Crystal  Symmetry  Case  Method  Remark  Result
ordered Sn$_{0.5}$Ge$_{0.25}$Si$_{0.25}$  #156  -  PBEsol  -  bulk modulus K 55 GPa
Mg4Hg2Se4TeS  Cm  -  HSE12  -  atomic volume 27.6 A^3/atom
MnPtH6  R-3  -  r2SCAN  -  atomic volume 8.6 A^3/atom
Cs$_{2}$MgI$_{2}$Cl$_{2}$  #139  under uniaxial strain of -0.75% in the [100] direction  r2SCAN  -  atomic volume 37.3 A^3/atom
Sr$_{2}$BeSb$_{2}$  #36  -  PBEsol  -  lowest zone-centre optic mode frequency (negative when imaginary) 48.01 cm⁻¹
Ga5AlN2Sb4  P3m1  -  PBEsol  without LO-TO splitting  maximum zone-center phonon frequency (no LO-TO splitting) 602 cm⁻¹
In2SbTe  P4/mmm  -  HSE06  -  c$_{13}$ 23.89 GPa; c$_{33}$ 112.5 GPa; c$_{44}$ 22.83 GPa; ν$_{VRH}$ 0.286; v$_{L}$ (polycrystal) 3.567 km s⁻¹; speed of sound (shear waves, polycrystal) 1.953 km s⁻¹
Ta$_{2}$VAlN$_{2}$  #129  -  HSE06  -  density of states within about 0.4 eV of the Fermi energy 0.301 states/eV per atom